DFT results

Formula; Case; Method; Remark; Result
GaN; substitutional P on the N site complexed with substitutional Mn on the Ga site (P_N–Mn_Ga), charge +2, C3v symmetry, local vibrational mode: the 2nd highest of 2, 2-fold degenerate, in a phonon gap; PBEsol at r²SCAN's lattice; its lab check passed, but had no case like this; wave number within the harmonic approximation 400 cm⁻¹
HfO2(-111) (monoclinic, hydroxylated, terminal OH 2.3/nm², bridging OH 2.3/nm²); band of the umbrella of CH3 bonded to S (one mode per cell) at the reacting site after the step OH* + MeSO3H → O3SMe* + H2O, 1.3 nm² supercell; r²SCAN+rVV10; "such values missed their lab check in r2SCAN+rVV10; the product may have lower forms"; wave number (harmonic) 1340 cm⁻¹